First-principles data

the reaction RuO3(OH)* → RuO3* + OH* on Ru(10-15) | optB88-vdW//rev-vdW-DF2 (remark: this method puts whole depositions too far uphill) | ΔEr (each adsorbed species calculated separately) -0.64 eV
the reaction MoO(C2H5)Cl3* → MoOCl3* + C2H5* on Mo(110) | optB88-vdW//rev-vdW-DF2 (remark: this method puts whole depositions too far uphill) | ΔEr (each adsorbed species calculated separately) -1.07 eV